When a film of orthorhombic ZrGe2 (010) on cubic NaCl (100) is calculated with r²SCAN+rVV10, the shortest distance across is 2.82 Å and the interface dipole is 1.54 eV.

We ran r²SCAN+rVV10 on a film of cubic TiIr3 (100) on cubic BaZrO3 (100) and found that its shortest distance across is 2.07 Å and its interface dipole is 2.52 eV.

We ran r²SCAN+rVV10 on Pnnm CuSe2(101) on I4/mmm PbF4(001) and found that its shortest distance across is 2.00 Å and its interface dipole is -3.28 eV.

When P63/mmc Zr(0001) on Fm-3m CaS(100) is calculated with r²SCAN+rVV10, the shortest distance across is 2.66 Å and the interface dipole is 1.83 eV.

When Pm-3m RuAl(110) on Pnma GeSe(100) is calculated with r²SCAN+rVV10, the shortest distance across is 2.36 Å and the interface dipole is 0.770 eV.

When a film of hexagonal MnAs (10-10) on cubic CaSe (100) is calculated with r²SCAN+rVV10, the shortest distance across is 2.98 Å and the interface dipole is 0.759 eV.

When a film of hexagonal NiSb (0001) on trigonal La2O3 (0001) is calculated with r²SCAN+rVV10, the shortest distance across is 1.88 Å and the interface dipole is 1.75 eV.

We ran r²SCAN+rVV10 on a film of hexagonal Ru (0001) on B1 NaI (100) and found that its shortest distance across is 2.86 Å and its interface dipole is 2.01 eV.